DFT results

monoclinic SbNS₂F₆ [C2/m] | DFT-HSE06 | computed least direct gap: 3.45 eV | computed band gap with spin-orbit coupling: 3.42 eV | computed least direct gap with spin-orbit coupling: 3.44 eV
Dy(H2PO2)3 [C2/m] | DFT-HSE06 (remark: 4f levels left out) | computed least direct gap: 6.77 eV